Calculated properties

Crystal  Symmetry  Theory  Result
cubic Ba3Al2Ir2O12  No. 224  r²SCAN  net magnetic moment μ 0.00 μ_B/atom
cubic LiCuMg6O8  No. 225  HSE  density 3.93 g/cc